Computed values

Crystal	Space group	System	Method	Remark	Result
HfCrS2Te2	No. 10	-	LDA	-	magnetic moment per atom 0.41 μB per atom
Ca9In3N2	No. 164	neutral V_In (site 2 of 2), supercell size: 28 atoms	r²SCAN	-	avg. 1NN radial relaxation around the defect (+ outward, − inward) 0.034 Å; maximum displacement of a host atom from its unrelaxed position 0.084 Å
ordered In0.6Ga0.4P0.2Sb0.8	No. 44	-	PBEsol	-	density of states within about 0.2 eV of the Fermi energy 0.042 states/eV per atom
V2Pt9Au	No. 123	Ni_Pt (site 4 of 4), 1 out of 18	OFR2	doubtful	net spin magnetisation per cell 2.404 μB
ScCuIn	No. 157	-	PBEsol	-	density of states within about 0.4 eV of the Fermi energy 0.488 states/eV per atom
PdPt3Si8	No. 12	-	r²SCAN	-	mean nearest-neighbour (NN) distance of platinum for a coordination number of 8 2.555 Å; mean nearest-neighbour (NN) distance of palladium for a coordination number of 8 2.552 Å
chalcopyrite CuBSe2	I-42d	P substituting for Cu, 1 in 8	r²SCAN	doubtful: a label or description may not fit the structure that was computed	average of the 4 shortest interatomic distances from the doping site 2.434 Å
WAs(1 1 0)	No. 109	d_slab = 5.9 Å	r2SCAN+rVV10	-	E_vac − E_F 4.54 eV
AuAg	No. 51	-	OFR2	-	theoretical bandgap energy 0.00 eV
Ti2Ni3CuAl2	No. 156	-	r²SCAN	-	density of states within about 0.4 eV of the Fermi energy 0.526 states/eV per atom
Y2MnSe4	No. 141	S_Se, 1 out of 16	r²SCAN	-	a-axis length 8.170 Å; unit cell dimension c 11.55 Å; average of the 4 shortest interatomic distances from the doping site 2.692 Å; relative change in volume per atom -0.765 %
La2O	No. 123	neutral V_O, supercell size: 24 atoms	HSE06	-	density of states within about 0.4 eV of the Fermi energy 0.827 states/eV per atom
Sn2S3 (tin sesquisulfide)	-	two-dimensional (2D) nanosheet	r²SCAN	-	electron affinity (EA) 4.59 eV
ordered InGa0.5Al0.5Se3(1 1 0)	No. 15	d_slab = 8.7 Å	r2SCAN+rVV10	-	electron affinity (EA) 4.40 eV
PbMn2Cl6(11-20)	No. 162	d_slab = 9.7 Å	PBEsol	-	magnetic moment per atom 1.11 μB per atom
MgSnFeF6	No. 5	-	r2SCAN+rVV10	-	theoretical widest band gap in the vicinity of the Fermi level 1.770 eV; theoretical gap between the highest occupied and lowest unoccupied levels 1.463 eV